First-principles data

When indium on the silicon site (InSi) in CrB-type ZrSi (1-in-12 replacement) is calculated with r2SCAN+SOC, the substitutional energy is 1.68 eV.
When orthorhombic CaVO3 (space group Pnma) is calculated with DFT-r2SCAN, the mean atomic volume is 10.6 Å³/atom.
When a neutral oxygen monovacancy (VO) (site 1 of 7) in CaCrP2O7 (space group P-1, triclinic) (44 atoms per supercell) is calculated with DFT-r2SCAN (remark: not the ground state), the net magnetic moment of the simulation cell (spin only) is 16 μ_B and the maximum site-projected spin moment is 3.304 μ_B.
When a (110)-oriented surface of Ga8Sn (space group I4/mmm, tetragonal) (12.3 Å thick layer) is calculated with DFT-PBEsol (remark: doubtful), the density of states within about 0.2 eV of the Fermi energy is 0.401 states/eV per atom.
When Sr2Pd (space group I4/mcm) is calculated with r2SCAN+D3(BJ)-ATM, the mean atomic volume is 33.0 Å³/atom.
When a (10-11)-cut slab of Ti2Ta (ca. 9 Å thick, outermost titanium exchanged for zirconium) is calculated with N12-SX, the calculated band gap is 0.00 eV.
We ran PET-OMAD-S (machine-learned potential) on LaMoN2 (space group P4/mmm, tetragonal) and found that its compression modulus is 150 GPa.
When Zr4Nb2C3N3 (space group C2/m) is calculated with r2SCAN+rVV10, the density of states within about 0.4 eV of the Fermi energy is 0.248 states/eV per atom.